At the HSE06 level, Cu$_{2}$Pd$_{4}$AuSn (space group Amm2) shows a calculated band gap of 0.00 eV. According to HSE06, Sb$_{2}$Se$_{2}$Te (space group R$\bar{3}$m) has a calculated widest band gap in the vicinity of the Fermi level of 0.793 eV and a calculated gap between the highest occupied and lowest unoccupied levels of 0.793 eV. At the r2SCAN level, a Ga$_\text{Zn}$ center in kesterite Cu$_{2}$ZnGeTe$_{4}$ (on 1 of 4 sublattice sites) shows an energy of substitution of 0.59 eV. At the TM level, SrCa$_{3}$Zr$_{4}$O$_{12}$ (space group P$\bar{4}$2m) shows a formation energy per atom of -3.36 eV per atom. At the r2SCAN level, Ca substituting for Nb in A15 Nb3Pt (space group Pm-3n) (1 in 24) shows an a-axis lattice constant of 5.190 Å, a ⟨d⟩ from the doped site to its 14 NNs of 3.062 Å and a ΔV$_{atom}$/V$_{atom}$ of 1.110 %. According to HSE06, Sr6Zn5Al (space group Cmmm) (remark: doubtful: it includes the strain energy of another functional's geometry) has a formation energy per atom of -0.13 eV per atom. According to PET-OMat-S (machine-learned potential), ZrNi$_{5}$B$_{2}$ (space group Immm) has a bulk modulus B of 217 GPa. At the r2SCAN level, the (10-10) surface of CsIBr2 (space group R-3m) (3.7 Å film) (remark: doubtful: a label or description may not fit the structure that was computed) shows an ionisation energy of 6.78 eV. According to MS0, the (11$\bar{2}$0) facet of MgBiO$_{3}$ (space group R$\bar{3}$) (d$_{slab}$ = 5.6 Å) has an E$_{vac}$ − E$_{CBM}$ of 4.72 eV. At the HSE06+D3 level, a freestanding sheet of InAlCl$_{6}$ (space group C2) (4L) shows an E$_{vac}$ − E$_{CBM}$ of 3.57 eV. At the LDA level, a neutral C$_\text{i}$ center in MgB$_{2}$C$_{2}$ (space group Pnnm) (vs. pure elements, 60 atoms/cell) (remark: doubtful: it includes the strain energy of another functional's geometry) shows a formation energy E$_{f}$ of 4.23 eV. According to optPBE-vdW, a neutral V$_\text{O}$ center (site 2 of 2) in SrCaCr$_{2}$O$_{8}$ (space group I$\bar{4}$m2) (36-atom supercell) has a total spin moment per cell of 2.001 Bohr magnetons and a maximum spin magnetic moment on a single atom of 1.640 Bohr magnetons.